First-principles data

Calculations on GaZnAu6 (No. 65) (+0.75% shear, axes [010] and [100]) with BEEF-vdW yield a mean density of states in a window of roughly ±0.2 eV centred on EF of 0.310 states/eV per atom, an elastic strain energy of 0.105 meV/atom and a shear stress of 0.217 GPa.